| Formula | Symmetry | Case | Functional | Remark | Result |
|---|---|---|---|---|---|
| SnF4(001) | - | reaction Sn(tfac)* + 3 F* → Sn vacancy + SnF3(tfac)(g) (tfac = trifluoroacetylacetonate) at a top Sn atom (originally bonded to 6 F), 1.65 nm² cell | ωB97M-V//r2SCAN+rVV10 | not checked against measurements | etch product desorption energy 4.30 eV |
| Si2H6 adsorbed on Rh(211) already carrying 5.6 Cl adatoms per square nanometre | - | lateral cell area: 1.07 nm² | r2SCAN+rVV10//rev-vdW-DF2 | the same calculation in rev-vdW-DF2 missed its lab check on clean surfaces; an adsorbed state may be short-lived; only a state on top of the layer, and a chemisorbed one may have been missed; it may split as it lands; the slab's lower magnetic state isn't used | adsorption energy ΔE_ads (exothermic negative) -0.36 eV |
| Al(CH3)3* on Al/Rh-terminated RhAl(110) precovered with 3.0 PF3/nm² | - | lateral cell area: 1.01 nm² | rev-vdW-DF2 | a rough estimate, and no saddle | molecular penetration barrier of the covering layer, gas-phase reference 0.11 eV |
| amorphous GeS2 | - | one H2O molecule, at one cell's bottleneck, centred 2.97 Å from the nearest atom of the undisturbed glass, closest contact H to S 2.76 Å, at the transition state | r2SCAN+rVV10 | a learned potential made the glass; what the saddle joins is unconfirmed; the top is approximate, as no saddle converged | highest harmonic normal-mode frequency of the gas species with the glass network fixed 3850 cm^-1; guest harm. vib. freq. (2nd highest, glass fixed) 3750 cm^-1; rigid-host harmonic frequency ω of guest mode 3 (in descending order of frequency) 1590 cm^-1; 4th highest harmonic frequency of the guest (host atoms fixed) 200 cm^-1; 5th highest harmonic frequency of the guest (host atoms fixed) 150 cm^-1; 6th highest harmonic frequency of the guest (host atoms fixed) 140 cm^-1 |
| gaseous ZnEt(CF3) | - | name: ethyl(trifluoromethyl)zinc | binary-encounter-Bethe (BEB) theory on Hartree-Fock orbitals with an ωB97M-V threshold | this method missed its lab check | maximum total electron-impact ionization cross section 12.0 Å² |
| amorphous SiO2 bearing 4.1 fluorine atoms per square nanometer | - | N atom (bonded to 2 C and Hf; N-C 1.44 to 1.46 Å, N-Hf 2.03 Å) of intact adsorbed HfCp(NMe2)3, at a coverage of 0.69/nm² | r2SCAN on r2SCAN+rVV10 geometries | one small patch, and a learned potential made the glass; the surface is metastable, as it has a lower form | ground-state partial charge on N from Bader analysis -1.28 e; N Bader charge (core-hole state, incl. hole charge) -1.19 e; extra electrons in the adsorbate's Bader volumes with the core hole relative to the ground state (overestimate of charge transfer) 0.08 |
| HfO2 | Pca21 | C on O's site next to La on Hf's site, charge 0, spin 1/2, on the O site with 4 Hf at a mean 2.18 Å, about C1 symmetry, nucleus: C with 1 O at 1.41 Å, 3 Hf at 2.14 to 2.57 Å and 1 La at 2.58 Å, part of the defect and with the most spin | DFT-HSE06 | the electron may be partly the host's own | carbon-13 contact hyperfine coupling 38.4 MHz; dipolar part of the ¹³C hyperfine interaction, (A∥ − A_iso)/2 56.6 MHz; integrated spin magnetization in the atom's Voronoi volume 0.601 electrons; site-projected net spin of s character (PAW sphere) 0.016 electrons; integrated p spin density inside the atomic PAW sphere 0.299 electrons |
| B3-type AlN with cation-site occupancies of 16.7% Ga and 16.7% Y | - | σ = 0, single SQS configuration, Al32Ga8Y8N48 | DFT-r2SCAN | not checked against measurements | cell parameter a 4.535 Å |
| sinoite (Si2N2O) | - | B-for-Si substitution (B_Si), spin magnetic moments of 2 and 1 μB in charge states +1 and 0, respectively | DFT-r2SCAN | one charge would lose its carrier to a band; such energies were too low in their lab check | vertical luminescence energy for conduction-band electron capture, initial defect charge +1 5.27 eV; vertical optical ionization energy, hole to the valence band, initial charge state +1 0.36 eV |
| wurtzite Al0.67Sc0.33N(0001) film sandwiched between Ti-terminated TiN(111) electrodes under short-circuit conditions | - | 8 cation planes thick, ordered alloy with zigzag chains of the rarer cation, rock-salt TiN strained to fit the film, abrupt single-domain model, with Hf in place of all the outermost cations at its top interface, polarized toward the top interface, at the interface that the polarization points toward | r2SCAN+rVV10 | not checked against measurements; the electrode is strained by up to 5.6%; the film reconstructed here | interfacial N–Ti contact density (N in the film, Ti in the electrode) 10.9 per nm²; minimum distance between N in the film and Ti in the electrode 2.14 Å; ⟨d⟩ of N(film)–Ti(electrode) contacts 2.14 Å; interfacial Hf–Ti contact density (Hf in the film, Ti in the electrode) 43.4 per nm²; minimum distance between Hf in the film and Ti in the electrode 2.83 Å; ⟨d⟩ of Hf(film)–Ti(electrode) contacts 3.32 Å |
| In dangling bond with two P and one O back bonds near the interface between Al2O3 and In-terminated InP(001) | - | 0.4 Å into the InP from interface 2, the lower cation-terminated (001) face of InP against Al2O3, total charge 0, reaction: In-H → H in one of that atom's back bonds | RPBE | one path at one site in one model; the bonds that change differ from those named; not checked against measurements | forward activation energy 1.16 eV |
| hexagonal GaN | - | Zn–Be defect pair (Zn_Ga–Be_Ga), spin magnetic moments of 1 and 0 μB in charge states -1 and -2, respectively | DFT-HSE06 | the pair isn't bound at some charges; such values missed their lab check | PL band width W(0 K) for electron capture by the -1 state 0.46 eV; PL FWHM (0 K, hole capture, initial charge -2) 0.31 eV |
| gaseous GeCl3(OCH2CF3) | - | name: trichloro(2,2,2-trifluoroethoxy)germane | G0W0@ωB97X-D3(BJ)//ωB97X-D3(BJ) | not checked against measurements | ionization energy of occupied level 25, counted from the highest, degenerate levels grouped 32.4 eV; ionization energy of occupied level 26, counted from the highest, degenerate levels grouped 38.6 eV; ionization energy of occupied level 27, counted from the highest, degenerate levels grouped 41.2 eV |
| amorphous Ga-Zn oxide (Ga:Zn = 1:5) | - | O atom (bonded to 2 Ga and 1 Zn; 2.91 Å from the defect) at an O vacancy (charge 0; the missing O was bonded to 1 Ga and 2 Zn; nearest metals Ga at 1.5 Å, Zn at 1.5 Å, Zn at 1.8 Å, Ga at 3.1 Å and Zn at 3.2 Å) | HSE06 on r2SCAN geometries | such values missed their lab check; a learned potential made the glass | ¹⁷O QCC (C_Q) 4.25 MHz |
| Ge(100)-(2×1), with one OH and one H on each dimer, and every OH on the same side of the row | - | N atom (in C6H18N3Sn; bonded to 2 C and Sn; one of 3 alike) of the adsorbed product of the step O-H* + Sn(NMe2)4 → O-Sn(NMe2)3* + HNMe2, coverage 0.78 per nm² | r2SCAN ΔSCF on r2SCAN+rVV10 geometries | its lab check passed, but had no case like this; the product may have lower forms | N 1s binding energy (referenced to the vacuum level of the adsorbate-free surface, calibrated to one measured line) 403.06 eV |
| θ-Al2O3 | C2/m | N–Ga defect pair (N_O–Ga_Al), charge 0, spin 1/2, on the Al site with 4 O at a mean 1.77 Å and the O site with 3 Al at a mean 1.79 Å, about C1 symmetry, nucleus: Ga with 3 O at 1.82 to 1.86 Å and 1 N at 1.85 Å, part of the defect, 1.85 Å from the atom with the most spin | DFT-HSE06 | the isotropic part lacks core polarization | A_iso(⁶⁹Ga) -130 MHz; axial hyperfine coupling constant b of ⁶⁹Ga (with A∥ = a + 2b) 3.49 MHz |